Simulation summary

When BP(001) with a Re overlayer is calculated with r2SCAN with HSE06 band edges (remark: this method failed a lab check: a barrier's change between two contacts on one III–V crystal; this method failed a lab check: a barrier's change between two nitrides or other such compounds on Si or Ge), the electron barrier is 1.11 eV and the hole barrier is 0.84 eV.
We ran r2SCAN with HSE06 band edges on InAlP2(001) with a TiGe2 overlayer (remark: this method failed a lab check: a barrier's change between two contacts on one III–V crystal; this method failed a lab check: a barrier's change between two nitrides or other such compounds on Si or Ge) and found that its electron barrier is 1.27 eV and its hole barrier is 0.97 eV.
We ran r2SCAN+rVV10 with HSE06 band edges on the LaYO3(110)/AlN(10-10) heterojunction and found that its valence offset (film less substrate) is -0.45 eV and its conduction offset (film less substrate) is 0.26 eV.
When OsP2(001) with a TlF(001) overlayer is calculated with r2SCAN+rVV10, the work of separation is 0.91 J/m², the shortest distance across is 2.12 Å and the interface dipole is -1.20 eV.